DFT results

PBE0-D3(BJ) run on gas-phase reaction [Zr(vinyl)4]2 → 2 Zr(vinyl)4 (remark: not checked against measurements) finished: ΔH_diss(298 K) = 78.7 kJ/mol
LAK on r2SCAN geometries run on amorphous 2:3:1 indium-gallium-zinc oxide, H atom (of a hydroxyl; nearest O at 1.004 and 1.68 Å; its O has Zn at 1.94 Å (which has 5 O), In at 2.05 Å (6 O), In at 2.52 Å (6 O)) at interstitial H (charge -1; as a hydroxyl; nearest metals Ga at 2.3 Å, Zn at 2.5 Å, In at 2.6 Å, Ga at 3.1 Å and In at 3.1 Å) (remark: such values missed their lab check, which had only other elements; a learned potential made the glass; metals trap two of the electrons, and in HSE06 such forms are almost never as stable as charge +1; includes a lasting rearrangement of the glass) finished: ²H C_Q = 0.177 MHz, EFG tensor asymmetry = 0.05
r2SCAN+rVV10 run on bare (110)-oriented Mo, band of the C-H stretch of CH3 bonded to Mo and Si (the 2nd highest in wavenumber of 3 such; one mode per cell) at the reacting site after the step SiHMe3 → SiMe3* + H*, in-plane cell area of 1.1 nm² (remark: such values missed their lab check in r2SCAN+rVV10; the product may have lower forms) finished: harmonic vibrational frequency = 2632 1/cm, anharmonic wavenumber ν̃_anh (Morse approximation) = 2502 1/cm, ω_harm (D in place of H) = 1923 1/cm
B3LYP-D4/C-PCM with no outer waters run on aqueous [Mn(C6H4O2)(OH)(H2O)2]⁻, distorted trigonal bipyramidal, sextet, ligand bound by 2 phenolic O; ligand, in any protonation state: catecholate finished: highest harmonic vibrational frequency = 3836 1/cm
HSE06 on r2SCAN geometries run on amorphous In-Ga oxide (In:Ga = 3:1), O atom (bonded to 1 In and 2 Ga at 1.81 to 2.13 Å), defect-free, quenched sample 8 (remark: such values missed their lab check; a learned potential made the glass) finished: ¹⁷O quadrupolar coupling constant C_Q = 6.33 MHz
HSE06 ΔSCF on r2SCAN+rVV10 geometries run on bare Cu2O(111), C atom (bonded to 3 H and Si; one of 3 alike) of intact adsorbed SiMe3Cl, coverage 0.81 per nm² (remark: not checked against measurements; another termination may be more stable; the surface is metastable, as it has a lower form; includes a rearrangement of the slab; at best metastable, as a reacted form is lower) finished: ΔE_B(C 1s) relative to C bound to one Si and 3 H in gaseous (CH3)3SiCl = -0.29 eV
harmonic transition-state theory on r2SCAN+rVV10//rev-vdW-DF2 run on reaction Zr(CH3O)(MeCp)(CH3)* → Zr(CH3O)(MeCp)* + CH3* on Si-terminated ZrSi2(021) (axes c < a < b) (remark: the same calculation in rev-vdW-DF2 missed its lab check on barriers; DFT didn't follow the whole path) finished: lg(k_fwd/s⁻¹) at 200 °C = 9.7, lg(k_fwd/s⁻¹) at 300 °C = 10.2, lg(k_fwd/s⁻¹) at 400 °C = 10.5, log10 of the site-normalized backward rate constant in s⁻¹ at unit coverages, 300 °C = 0.0
r2SCAN-D4//ωB97X-D3(BJ) run on gas-phase dissociative ionization of ZrCl3[N(SiMe3)2] by electron impact into ZrCl3⁺, neutral N(SiMe3)2 and 2 electrons, hmds: bis(trimethylsilyl)amido (remark: not checked against measurements) finished: thermodynamic threshold energy at 0 K = 12.20 eV
BEEF-vdW on rescaled rev-vdW-DF2 geometries run on outward diffusion of O at the Pd(111) surface, 1.7 O atoms/nm², from its most stable site 2.15 to 4.3 Å deep to that up to 2.15 Å deep (remark: not checked against measurements; not the effective barrier, as the route passes a lower minimum that would trap the atom) finished: energy of the saddle point relative to the starting site, without zero-point energy = 0.86 eV
transition-state theory on HSE06-D3(BJ)//r2SCAN+rVV10 run on (100) surface of Si0.5Ge0.5 in the 2×1 reconstruction with one H at each end of every dimer, etch step (*Ge)2(*SiH)Ge• + SF6(g) → (*Ge)2(*SiH)GeF + SF5(g) (the dangling bond taking F from SF6), simulation cell of 1.22 nm² (remark: this method missed its lab check on barriers; one random arrangement of the alloy; semilocal DFT tends to lower or remove radicals' barriers) finished: log10(r/s⁻¹) for barrier crossing per vacant site from the gas at 1 Torr and 25 °C = -3.4, log10(r/s⁻¹) for barrier crossing per vacant site from the gas at 1 Torr and 250 °C = -0.3, log10(r/s⁻¹) for barrier crossing per vacant site from the gas at 1 Torr and 600 °C = 1.6, common logarithm of the rate coefficient in s⁻¹ for crossing the barrier from the adsorbed state at 25 °C = 3.2, common logarithm of the rate coefficient in s⁻¹ for crossing the barrier from the adsorbed state at 250 °C = 7.7, common logarithm of the rate coefficient in s⁻¹ for crossing the barrier from the adsorbed state at 600 °C = 10.1
DFT (r2SCAN) run on TaN (tantalum(III) nitride) [No. 225], unsupported nanowire of diameter 0.59 nm with its axis along [110], made, wire stoichiometry Ta4N4, 8 atoms in the 1D unit cell, temperature 300 K, axial current flow (remark: not checked against measurements; magnetic here, unlike the bulk, perhaps spuriously) finished: ballistic conductance at E − E_F = -0.2 eV = 2.44 G₀, ballistic conductance at E − E_F = -0.1 eV = 2.01 G₀, ballistic conductance at E − E_F = +0.1 eV = 2.00 G₀, ballistic conductance at E − E_F = +0.2 eV = 2.00 G₀
PBE0-D3(BJ)/SMD//B3LYP-D4 run on the aqueous oxidation of the Ge-Si bond of Ge(OH)3-SiH3 (a cluster model of SiGe) by H2O2 with F⁻, 3 further explicit waters, etchant at 1 mol/L, its parts already together, multistep oxidation (remark: this method missed its lab check) finished: Gibbs free energy of the reactant complex relative to the separated reactants at 25 °C = 4.4 kJ/mol, ΔG‡(TS1) vs. separated reactants (Si–F formation, 25 °C) = 39.7 kJ/mol, Gibbs free energy of the first intermediate (bond intact) relative to the separated reactants at 25 °C = 18.3 kJ/mol, G_rel(TS2) at 25 °C (Ge–Si bond rupture, isolated reactants = 0) = 31.8 kJ/mol, ΔG of IM2 relative to isolated reactants at 25 °C (bond broken, vacated site empty) = -6.7 kJ/mol, G(TS3) − ΣG(isolated reactants) for Si–O bond making with H transfer at 25 °C = 9.1 kJ/mol